According to r2SCAN meta-GGA, a Si dangling bond (backed by three N) with added Br near the interface of SiO2 on Si3N4 (2.0 Å into the amorphous Si3N4 from interface 1) (remark: one site in one model; shallow levels aren't counted; a lower structure may be missing) has a Fermi-level-independent charge state in the band gap of amorphous Si3N4 of 0.00 e.